{"formula": "zirconium vanadium chromium arsenide (Zr4V3CrAs4)", "sg": "Pm", "case": "(111) facet", "xc": "r2SCAN meta-GGA", "γ_surf [J m⁻²]": 1.87}
{"formula": "Fe3Rh4 intermetallic", "sg": "R-3", "case": "(02-21) facet", "xc": "r2SCAN meta-GGA", "γ_surf [J m⁻²]": 2.31}
{"formula": "TaV2In intermetallic", "sg": "R-3m", "xc": "r2SCAN meta-GGA", "volume [Å³ per atom]": 17.1}
{"formula": "SrScZrN3", "sg": "C2/c", "xc": "r2SCAN meta-GGA", "volume [Å³ per atom]": 15.1}
{"formula": "CsCaP", "sg": "P4/nmm", "xc": "QSGW with the vertex", "Eg (QSGW with vertex corrections) [eV]": 2.99, "vertex-corrected QSGW direct band gap [eV]": 3.19}
{"formula": "La3Ni4", "sg": "Cmcm", "case": "(021) surface, no spin", "xc": "r2SCAN meta-GGA", "work function φ [eV]": 2.65}
{"formula": "ScMn3P3", "sg": "P21/m", "xc": "r2SCAN+rVV10", "formation energy from the elements [eV per atom]": -0.65}
{"formula": "CoAuSe2", "sg": "R-3m", "xc": "r2SCAN+rVV10", "volume [Å³ per atom]": 19.4}
{"formula": "nickel thorium nitride (NiTh4N4)", "sg": "I4/mmm", "case": "compare: mixture", "xc": "PBEsol against the same mixture relaxed again", "formation energy with respect to competing phases (PBEsol) [meV/atom]": 11}
{"formula": "lead zirconium sulfide (PbZrS3)", "sg": "Pnma", "case": "(101) facet", "xc": "r2SCAN meta-GGA", "γ_surf [J m⁻²]": 0.24}
{"formula": "calcium ruthenium indium phosphide (Ca3RuInP4)", "sg": "Cm", "xc": "r2SCAN meta-GGA", "theoretical density [g/cm^3]": 3.90, "signed distance to the hull of all other phases (positive above) [meV/atom]": 31, "atomization energy per atom [eV per atom]": 4.21, "DOS at EF [per eV per atom]": 0.16}
{"formula": "TiV2Co9", "sg": "P-3m1", "xc": "r2SCAN meta-GGA", "largest site-resolved magnetic moment [μB]": 1.26, "magnetisation μ0M [T]": 0.57, "spin polarization ratio at the Fermi energy (absolute value) [%]": 93}